| formula | symmetry | theory | remark | ΔH_mix relative to Ta5V (P4/mmm) and Ta5Mo (P4/mmm) [meV/atom] |
|---|---|---|---|---|
| Ta10VMo | I4/mmm | DFT-LDA | doubtful: it includes the strain energy of another functional's geometry | 0.399 |